First-principles data

tetragonal IrNi4(101) [I4/m], d_slab = 9.0 Å by LDA (remark: doubtful: the smearing may have much effect on the result) => net magnetization 0.22 Bohr magnetons per atom
cubic VCr3Pt12 [Im-3m] by r²SCAN => net magnetization 0.64 Bohr magnetons per atom
monoclinic Al2V2O7(001) [C2/c], d_slab = 4.8 Å by HSE => net magnetization 0.18 Bohr magnetons per atom
Pt4Pd5Zn4, (110) film, about 14 Å thick (on the ordered crystal's own axes), with Ni for the outermost Pt by HISS => net magnetization 0.10 Bohr magnetons per atom